{"compound": "As1 La8 P3 Te4", "space_group": "R-3m, #166", "method": "r²SCAN+rVV10", "resistivity–mean free path product along the worst axis [×10⁻¹⁶ Ω m²]": 38.6}
{"compound": "Co1 Si2 Sm1", "space_group": "Cmcm, #63", "method": "DFT-r2SCAN", "E_f [eV per atom]": -0.74}